monoclinic Ba2WO3F4 [#9] was studied in r²SCAN (remark: doubtful: it includes the strain energy of another functional's geometry), where its heat of formation equals -3.44 eV/atom.
Ag7AuCuSn2 [Cm] was studied in SG4 (remark: doubtful: it includes the strain energy of another functional's geometry), where its heat of formation equals -0.04 eV/atom.
tetragonal Fe5B2Ga [#140] was studied in r²SCAN, where its heat of formation equals -0.16 eV/atom.
Within AM05, rhombohedral Y2Pt6Si [#166] (remark: doubtful: it includes the strain energy of another functional's geometry) is found to have a heat of formation of -1.05 eV/atom.
Within HSE06, orthorhombic Sc2SbBi [#57] (remark: doubtful: it includes the strain energy of another functional's geometry) is found to have a heat of formation of -1.01 eV/atom.
Within r²SCAN, orthorhombic Nb2WRh3Al6 [#65] is found to have a heat of formation of -0.68 eV/atom.
rhombohedral Ta2CSb2 [#166] was studied in optB88-vdW (remark: doubtful: it includes the strain energy of another functional's geometry), where its heat of formation equals -0.28 eV/atom.
Within HSE06, monoclinic RbSnCl3 [#11] is found to have a heat of formation of -1.50 eV/atom.
rhombohedral ordered AlAs0.375P0.125Sb0.5 [#166] was studied in PBEsol, where its heat of formation equals -0.12 eV/atom.
monoclinic Mn2CoO6 [#12] was studied in rVV10 (remark: not the ground state), where its heat of formation equals -1.52 eV/atom.
AgTaSeS2 [Cmcm] was studied in PBEsol, where its heat of formation equals -0.65 eV/atom.
Within PBEsol, monoclinic Hf6N5 [#12] is found to have a heat of formation of -1.74 eV/atom.
A two-dimensional (2D) nanosheet of monoclinic ordered GeS0.25Se0.75 [#11] (1 layer) was studied in LDA (remark: doubtful: it includes the strain energy of another functional's geometry), where its heat of formation equals -0.10 eV/atom.
rhombohedral ordered Sn1.5Si0.5S3 [#146] was studied in rev-vdW-DF2, where its heat of formation equals -0.47 eV/atom.
monoclinic OsSbS [#14] was studied in r²SCAN (remark: doubtful: two programs disagree under PBEsol), where its heat of formation equals -0.35 eV/atom.
Within HSE06, hexagonal VAl5 [#182] (remark: doubtful: it includes the strain energy of another functional's geometry) is found to have a heat of formation of -0.18 eV/atom.